Computed values

PET-OMat-S (machine-learned potential) run on orthorhombic Li3ClI2 (No. 44) (remark: without LO-TO splitting) finished: highest optical phonon frequency at Γ = 343 cm^-1
MACE-MPA-0 (machine-learned potential) run on tetragonal La-Au-Ga-Sn compound LaAu2GaSn (No. 129) (remark: without LO-TO splitting) finished: highest optical phonon frequency at Γ = 188 cm^-1
PBEsol run on Rb2Au2SeTe (Amm2) (remark: without LO-TO splitting) finished: highest optical phonon frequency at Γ = 225 cm^-1
PBEsol run on monoclinic Cr2MnZnF8 (chromium manganese zinc fluoride) (No. 12) (remark: not the ground state; without LO-TO splitting) finished: highest optical phonon frequency at Γ = 507 cm^-1